| Compound | Space group | Theory | Volume [Å³ per atom] |
|---|---|---|---|
| cubic NiCo | Pm3̄m | PBEsol | 10.5 |